Computed values

CH2CCHCCH adsorbed on Mo(321) by RPBE//rev-vdW-DF2 (remark: the same calculation in rev-vdW-DF2 missed its lab check on binding energies) => adsorption Gibbs free energy ΔG$_{ads}$(T, p) at T = 200 °C and p = 10 Pa, harmonic approximation -2.98 eV, adsorption Gibbs free energy ΔG$_{ads}$(T, p) at T = 300 °C and p = 10 Pa, harmonic approximation -2.66 eV, adsorption Gibbs free energy ΔG$_{ads}$(T, p) at T = 400 °C and p = 10 Pa, harmonic approximation -2.34 eV
porous OSG (SiCOH) with CH3/Si = 2/3 (Si$_{27}$C$_{18}$O$_{45}$H$_{54}$ cell), one HCl molecule, one cell's bottleneck site, center-to-nearest-atom distance 3.06 Å in the unperturbed glass, closest contact pair H/H at 2.10 Å, evaluated at the saddle point by r2SCAN+rVV10 (remark: the glass is a bond-switching model; a lower path may be missing; the top is approximate, as no saddle converged) => guest harm. vib. freq. (highest, glass fixed) 2890 cm^-1, 2nd highest harmonic frequency of the guest (host atoms fixed) 200 cm^-1, 3rd highest harmonic frequency from the guest-only partial Hessian 50 cm^-1
lanthanum- and silicon-doped Pca2_1 ZrO$_2$ with the two dopants on 12.5% and 6.25% of the cation sites respectively and 3.12% of the O sites vacant for charge compensation, cell and ions relaxed to zero stress, single Zr$_{26}$La$_4$Si$_2$O$_{62}$ SQS cell, single-domain state, 1 along the long axis, 3 along P measured from the fluorite phase by DFT (PBEsol) (remark: not checked against measurements; the polar phase is strongly distorted) => elastic constant C$_{44}$ 54 GPa, elastic constant C$_{55}$ 45 GPa, elastic constant C$_{66}$ 67 GPa
amorphous In$_2$O$_3$, O atom (bonded to 3 In; 3.05 Å from the defect) at an O vacancy (charge 0; the missing O was bonded to 4 In; nearest metals In at 1.6 Å, In at 2.1 Å, In at 2.1 Å and In at 2.7 Å) by LAK on r2SCAN geometries (remark: such values missed their lab check; a learned potential made the glass; it may ionize in a larger cell) => ¹⁷O C_Q 4.57 MHz
tetragonal copper dialuminide (I4/mcm), one Ar atom captured by the Al monovacancy, 11 Al and 4 Cu around the argon atom by r2SCAN meta-GGA => Ar vibrational energy ħω (lowest of three modes, frozen host lattice) 20 meV, energy quantum of the second-highest of the three localised argon vibrations with the host held fixed 25 meV, vibrational quantum hν of Ar in a rigid host (stiffest of three modes) 26 meV
amorphous InGaZnO$_4$ with a low mass density of 5.53 g cm⁻³, Ga atom (bonded to 5 O; 3.24 Å from the defect) at interstitial H (charge -1; as a hydroxyl; nearest metals In at 2.5 Å, In at 2.7 Å, Ga at 2.9 Å, In at 3.0 Å and Ga at 3.0 Å) by r2SCAN meta-GGA (remark: not checked against measurements; a learned potential made the glass; it may ionize in a larger cell; metals trap two of the electrons, and in HSE06 such forms are almost never as stable as charge +1; without the cell's charged background, about 0.2 eV higher per unit of positive charge; with the core hole its sign may differ) => initial-state contribution to the Ga 1s binding energy shift from the average over Ga atoms in the defect-free film -0.33 eV, change in the atom's initial-state Ga 1s binding energy on introducing the defect 0.13 eV
near-interfacial V_O in an amorphous ZrO$_2$/Al$_2$O$_3$ bilayer, both layers amorphous, 3-coordinated site (all Zr) in amorphous ZrO$_2$, 5.7 Å away from interface 1 by HSE06 hybrid DFT (remark: one site in one model; this method missed its lab check) => isotropic Zr-91 hyperfine coupling constant of the atom with the largest spin density, charge state +1 -66.2 MHz
the gas-phase dissociation AlBrI2 → AlI2 + Br by r2SCAN-D4//ωB97X-D3(BJ) (remark: not checked against measurements) => BDE at 0 K 4.05 eV